DFT results

Within DFT (PBE), cubic intermetallic WNbMo₂ in Fm-3m, #225 is found to have a frequency of the lowest Γ-point optical mode (negative values denote imaginary frequencies) of 180.4 cm^-1.

Within DFT (PBEsol), orthorhombic intermetallic MnFeCo₂ in Imm2, #44 (biaxially strained by +1.2% in the (001) plane) (remark: doubtful) is found to have a ΔE vs. the undeformed cell of 3.650 meV per atom.

Within PET-OMat-S (machine-learned potential), trigonal Nb₄BPTe₂ in P-3m1, #164 (biaxially strained by +1.5% in the (0001) plane) is found to have a ΔE vs. the undeformed cell of 5.877 meV per atom and an average in-plane stress (tensile positive) of 3.392 GPa.

Within PET-OMat-S (machine-learned potential), tetragonal intermetallic Fe₂Pt₃Co₃ in P4mm, #99 (remark: without LO-TO splitting) is found to have a highest-frequency Γ mode without LO–TO splitting of 241 cm^-1.

rhombohedral strontium gallium zirconium oxide SrGa₂ZrO₆ in R32, #155 (with the lattice vectors of SrAl₂ZrO₆) was studied in DFT (PBEsol), where its calculated minimum direct band gap equals 3.694 eV.

Within PET-OMAD-S (machine-learned potential), rhombohedral Ge₂SSe in R-3m, #166 (P = 6 GPa) (remark: without LO-TO splitting) is found to have a highest-frequency Γ mode without LO–TO splitting of 207 cm^-1.

Within SevenNet-l3i5 (machine-learned potential), cubic CsSbP₂ in Fd-3m, #227 (remark: without LO-TO splitting) is found to have a highest-frequency Γ mode without LO–TO splitting of 341 cm^-1.

CoNiCuSn in P21/m was studied in DFT (PBE), where its minimum first-shell distance around Ni equals 2.546 angstrom and its distance from Ni to its farthest first-shell neighbor equals 2.945 angstrom.